Computed values

With r²SCAN, we obtain for Ni3Ag3Sn2 in Pm an E_form of 0.08 eV atom⁻¹. With HSEsol, we obtain for KMnS2 in C2/c, no. 15 (+1.6% uniaxial strain parallel to [100]) a maximum local spin moment of 2.084 Bohr magnetons. With r²SCAN, we obtain for Nb2ZrTi2N5 in Cm, no. 8 (with the lattice vectors of Hf2ZrTi2N5) a density of electronic states g(E) within roughly 0.2 eV on either side of the Fermi level of 0.412 states/eV per atom. With PET-OMAD-S (machine-learned potential), we obtain for TaWCN in P3m1, no. 156 (remark: without LO-TO splitting) a highest-frequency Γ mode without LO–TO splitting of 691 cm-1. With PBEsol, we obtain for Cd2SeTe in P3m1, no. 156 (-3% axial strain along [1-100] at fixed cross-section) a mean distance to the closest neighbouring atom of 2.648 Å, a minimum distance from Te to its nearest neighbors of 2.739 Å and a maximum first-shell Te–neighbour separation r_max of 2.780 Å. Calculations on TaV2N3 in P-6m2, no. 187 with PET-OMat-S (machine-learned potential) (remark: without LO-TO splitting) yield a highest-frequency Γ mode without LO–TO splitting of 642 cm-1. When MnSb (P63/mmc) is measured, the formation enthalpy is -27.2 kJ/mol (hexagonal, 298 K). With r²SCAN, we obtain for manganese antimonide in P6_3/mmc, no. 194 (starting from the orthorhombic Pnma phase) (remark: doubtful: it includes the strain energy of another functional's geometry) an E_form of -0.18 eV atom⁻¹. With PET-OMAD-S (machine-learned potential), we obtain for HfZrN2 in C2/m an arithmetic mean of the Voigt and Reuss shear moduli of 143.8 GPa, an isotropic Young's modulus in the Voigt–Reuss–Hill (VRH) scheme of 363.3 GPa, a ν_H of 0.263, an aggregate compressional wave velocity V_P of 6.472 km/s, a polycrystalline shear wave velocity of 3.669 km/s and a Θ_D (elastic) of 537.0 K.